First-principles data

r2SCAN+U run on trilithium hexafluorovanadate (Li3VF6) (Pna2_1) (remark: without LO-TO splitting) finished: top optical phonon = 626 cm⁻¹
r2SCAN+rVV10 run on InYRb2I6 (R3) (remark: has imaginary modes; without LO-TO splitting) finished: top optical phonon = 156 cm⁻¹
r²SCAN run on calcium hexaluminate (CaAl12O19) (P6_3mc) finished: refractive indices for light polarised (across c) = 1.756, refractive indices for light polarised (along c) = 1.750 [experiment: CaAl12O19 (P63/mmc): refractive index 1.79 (at 589 nm, in the basal plane), refractive index 1.752 (single crystal, at 589 nm, along c)]
r²SCAN run on Sc2GeO5 (C2/c) finished: electronic permittivity = 3.77, ionic permittivity = 13.9, refractive index = 1.94, birefringence = 0.035, reflectance below the gap = 0.103, electronic polarisability = 11.4 Å³ per formula unit
r2SCAN+U run on Y2NiRuO6 (P21/c), at 600 K finished: frequency below which heat is carried in 100 nm grains (50%) = 80 cm-1, frequency below which heat is carried in 100 nm grains (90%) = 274 cm-1
HSE06+SOC run on BiSrF7 (P2_1/m), mobile electrons finished: Seebeck coefficient at 600 K (doping 1e+18 per cm³) = -573 μV/K, Seebeck coefficient at 600 K (doping 1e+19 per cm³) = -376 μV/K, Seebeck coefficient at 600 K (doping 1e+20 per cm³) = -189 μV/K, Seebeck coefficient at 600 K (doping 1e+21 per cm³) = -54 μV/K
r²SCAN run on SrZr4(PO4)6 (R-3) finished: static permittivity = 10.9
r2SCAN+rVV10 run on MnGdCsSe3 (Cmcm), temperature: 600 K finished: frequency below which heat is carried in 100 nm grains (50%) = 46 cm-1, frequency below which heat is carried in 100 nm grains (90%) = 136 cm-1
GGA-PBEsol run on low-temperature phase manganese bismuthide finished: resistivity at 300 K = 15.0 μΩ cm [experiment: resistivity 55 μΩ cm (low-temperature phase, NiAs type, single crystal, 298 K)]
r²SCAN run on La4Ba3O9 (R3) finished: rms displacement at 298 K (Ba, c) = 0.141 Å, rms displacement at 298 K (Ba, perpendicular to c) = 0.108 Å, rms displacement at 298 K (La, c) = 0.086 Å, rms displacement at 298 K (La, perpendicular to c) = 0.086 Å, rms displacement at 298 K (O, c) = 0.146 Å, rms displacement at 298 K (O, perpendicular to c) = 0.128 Å
r²SCAN run on calcium dioxide (CaO2) (C2/c) finished: rms displacement along one axis at 0 K (Ca) = 0.046 Å, rms displacement along one axis at 0 K (O) = 0.060 Å
HSE06+SOC run on cubic thallous iodide, hole carriers finished: Seebeck coefficient at 600 K (doping 1e+18 per cm³) = 736 μV/K, Seebeck coefficient at 600 K (doping 1e+19 per cm³) = 538 μV/K, Seebeck coefficient at 600 K (doping 1e+20 per cm³) = 351 μV/K, Seebeck coefficient at 600 K (doping 1e+21 per cm³) = 184 μV/K
HSE run on ferroelectric lithium metaniobate, 1s core orbital of oxygen finished: binding energy from the valence band top = 526.08 eV
r²SCAN run on KAuO (I4/mmm) finished: rms displacement along one axis at 298 K (K) = 0.130 Å, rms displacement along one axis at 298 K (Au) = 0.113 Å, rms displacement along one axis at 298 K (O) = 0.122 Å
r²SCAN run on AuNa5O4 (C2/m), temperature: 300 K finished: frequency below which heat is carried (50%) = 61 cm-1, frequency below which heat is carried (90%) = 191 cm-1
r2SCAN+rVV10 and r2SCAN run on InAgSiSe4 (I-4) (remark: signs depend on the cell's orientation) finished: piezoelectric strain coefficient (d14) = 8.8 pC/N, piezoelectric strain coefficient (d15) = -1.2 pC/N, piezoelectric strain coefficient (d31) = -2.5 pC/N, piezoelectric strain coefficient (d36) = 3.9 pC/N